DFT results

compound, space group, case, method, remark, harmonic mean of the directional hole effective masses [m0]
ordered MgSn0.5Ge0.5N2, Pc, biaxially strained by +1% in the (001) plane, GGA-PBE, -, 0.480
Al5N4As, I-4, -, GGA-PBE, doubtful, 2.056
NbLaPb2O6, C2/m, biaxially strained by +0.5% in the (010) plane, GGA-PBE, doubtful, 0.890
BaPbTiSnO6, P42/mmc, -, TPSS, doubtful, 0.963